Calculated properties

Calculations on Rh2O3(II) with r2SCAN+SOC yield a computed minimum direct band gap of 1.054 eV. When Rh2O3 (III, Pbca) is measured, the band gap is 1.2 eV.

With r2SCAN, we obtain for a Fe_Cr center in Cr-Al compound CrAl3 in I4/mmm, #139 (1 out of 8) a substitution energy E_sub of 0.17 eV.